Compound; Symmetry; Functional; Result; experimental value
trigonal W4Al2CN; P-3m1; PET-MAD-S 1.6 (machine-learned potential); bulk modulus K 226 GPa; -
rock-salt NaCl; -; HSE06@PBE; theoretical electronic band gap 6.49 eV; band gap 8.5 eV (rock-salt, approximate)